Calculated properties

Ti(TeO3)2 [P21/c] was studied in DFT-r2SCAN, where its static dielectric constant equals 24.7.
Electrons in FH3KO4P [P21/c] was studied in HSE06 + spin-orbit coupling, where its highest power factor over relaxation time (300 K) equals 2.9 ×10¹⁰ W/(m K² s), its highest power factor over relaxation time (600 K) equals 8.7 ×10¹⁰ W/(m K² s) and its highest power factor over relaxation time (900 K) equals 15 ×10¹⁰ W/(m K² s).
BaMn2O5Y [P4/nmm] was studied in r2SCAN+U (remark: In frozen waves, with the same functional and other k-points, the mode nearest to the one at 52 cm⁻¹ lies at 37, so that frequency is doubtful; In frozen waves, with the same functional and other k-points, the mode nearest to the one at 306 cm⁻¹ lies at 320, so that frequency is doubtful), where its highest mode slope equals 5.2 cm-1/GPa, its highest mode Gruneisen parameter equals 1.15 and its bulk modulus equals 122 GPa.
Within DFT-r2SCAN, wurtzite aluminum phosphide is found to have a rms displacement along one axis at 0 K (Al) of 0.051 Å and a rms displacement along one axis at 0 K (P) of 0.048 Å.